Computed values

Crystal & Space group & System & Method & Remark & Result \\
\hline
HgMnTe2 & P-4m2 & - & r²SCAN+rVV10 & - & theoretical density 6.51 g cm⁻³; energy above the lowest-energy combination of other phases 17 meV per atom; cohesive energy 2.65 eV/atom \\
monoclinic Y$_{3}$Ni intermetallic & C2/m & - & r²SCAN & - & lowest formation energy of an A$_{B}$ + B$_{A}$ antisite defect pair 3.57 eV \\
AgAsSe & Pnma & (011) surface & r²SCAN+rVV10 & - & surface formation energy 0.4 J/m^2 \\
hexagonal ScBi intermetallic & P6$_{3}$/mmc & - & r²SCAN+rVV10 & - & shear modulus μ 39 GPa; modulus of elasticity 98 GPa \\
La4IrCu2Si3HI & P3m1 & - & r²SCAN & - & V/N 22 Å³/atom \\
zinc-blende GaAs & F-43m & - & r²SCAN+rVV10 & - & net magnetic moment μ 0.0 μB/atom \\
trigonal SnHPO$_{3}$ & P-3 & - & r²SCAN & - & theoretical density 3.07 g cm⁻³; energy above the lowest-energy combination of other phases 39 meV per atom; cohesive energy 4.51 eV/atom \\
Sn5TaO8 & P-4b2 & - & r²SCAN & - & ΔH$_{f}$ -1.8 eV/atom \\
Al$_{2}$ZnO$_{4}$ spinel & - & - & r²SCAN & - & theoretical minimum direct energy gap 4.77 eV \\
monoclinic Nb$_{2}$O$_{3}$ (niobium oxide) & C2/c & - & r²SCAN & - & theoretical density 6.69 g cm⁻³; cohesive energy 6.68 eV/atom; N(E$_{F}$) 0.37 per eV per atom \\
Ge3Ir2S3 & R-3 & - & r²SCAN & - & net magnetic moment μ 0.0 μB/atom \\
BaZnOTe & Cmcm & - & r²SCAN & - & ΔH$_{f}$ -1.8 eV/atom \\
hexagonal Mg$_{32}$TeSe$_{25}$S$_{6}$(11-20) slab & P-6m2 & - & r²SCAN & - & surface formation energy 0.9 J/m^2 \\
monoclinic NiCo$_{3}$Mn$_{2}$Ta$_{2}$Sb$_{4}$ & C2 & - & r²SCAN & - & net magnetic moment μ 0.8 μB/atom \\
rhombohedral Ti$_{4}$Fe$_{3}$Co intermetallic & R-3m & (02-21) surface plane & r²SCAN & - & surface formation energy 2.6 J/m^2 \\
pyrite-type CdSe$_{2}$ & - & - & r²SCANh & - & net magnetic moment μ 0.0 μB/atom \\
monoclinic ordered ZrCuGe$_{0.5}$Si$_{0.5}$ & P2$_{1}$/m & - & r²SCAN & - & net magnetic moment μ 0.0 μB/atom \\
triclinic Ni$_{3}$Ta$_{7}$O$_{20}$ (nickel tantalum oxide) & P-1 & - & r²SCAN & - & shear modulus μ 85 GPa; modulus of elasticity 220 GPa \\
orthorhombic LiBa$_{2}$AlO$_{4}$ (lithium barium aluminum oxide) & Cmc2$_{1}$ & - & r²SCAN & - & theoretical minimum direct energy gap 2.82 eV \\
ScHfCuAl3 & R-3m & - & r²SCAN & the magnetic order is undecided & maximum local magnetic moment 0.28 μB; volume magnetization μ$_{0M}$ 0.10 T; magnitude of the spin polarisation P at the Fermi energy 18 %; energy by which FM order is favored over the best competing order 1 meV per magnetic atom \\
rhombohedral BaPb$_{2}$As$_{2}$ (barium lead arsenide) & R-3m & - & HSE06 & - & HSE06 band gap of the free-standing monolayer 1.03 eV \\
trigonal InSiSe$_{3}$ & P-31m & - & HSE06+D3 & - & net magnetic moment μ 0.0 μB/atom \\
hexagonal TiTa$_{2}$B$_{6}$ (titanium tantalum boride) & P6/mmm & H interstitial & r²SCAN & - & interstitial hydrogen binding energy -2.50 eV; lattice volume expansion due to a single hydrogen interstitial 2.6 Å3; Δμ$_{tot}$ of the cell upon incorporation of a single H atom 0.00 μB \\
rhombohedral WB$_{6}$O$_{12}$ & R-3 & - & r²SCAN & - & ΔH$_{f}$ -2.4 eV/atom \\